{"compound": "SiF2 adsorbed on α-cristobalite SiO2(101) with 2.4 OSiMe3 and 2.4 OH per nm²", "system": "coverage 0.61 per nm², intact", "method": "rev-vdW-DF2//r2SCAN+rVV10", "remark": "not checked against measurements; distant slab atoms move, so it may depend on the cell's size; one of several forms of this termination; at best metastable, as a reacted form is lower in r2SCAN+rVV10", "adsorption energy (negative if bound) [eV]": -0.54}
{"compound": "AlMe2Cl adsorbed on bare Si(100), with buckled dimers (p(2×2))", "system": "coverage 0.85 per nm², intact", "method": "RPA+rSE@PBEsol//r2SCAN+rVV10", "remark": "not checked against measurements; partly dissociated, with a bond stretched by over 18%; counts from the monomer, though the vapour can be largely dimers; at best metastable, as a reacted form is lower in r2SCAN+rVV10", "adsorption energy (negative if bound) [eV]": -1.88}
{"compound": "BiCl3/hydroxylated α-Al2O3(0001), bridging OH density 15.3 nm⁻²", "system": "coverage 0.73 per nm², intact", "method": "rev-vdW-DF2//r2SCAN+rVV10", "remark": "not checked against measurements", "adsorption energy (negative if bound) [eV]": -1.92}